First-principles data

1. ordered W0.6Mo0.4C (Cm), +0.75% biaxial strain in the (100) plane: PBEsol largest Mo–ligand distance in the first coordination shell 2.211 angstrom, strain perpendicular to the (100) plane -0.432 %